Computed values

AuAlSSe (I2_12_12_1); DD-r2SCANH; calculated band gap 2.10 eV